| crystal | case | theory | remark | ¹¹⁵In quadrupolar coupling constant C_Q [MHz] | electric-field-gradient (EFG) asymmetry η |
|---|---|---|---|---|---|
| amorphous phase of InGaZnO<sub>4</sub> (3 K/ps quench) | In atom (bonded to 4 O at 2.04 to 2.19 Å), defect-free, quenched sample 7 | DFT-r2SCAN | such values missed their lab check, which had only other elements; a learned potential made the glass | -311 | 0.51 |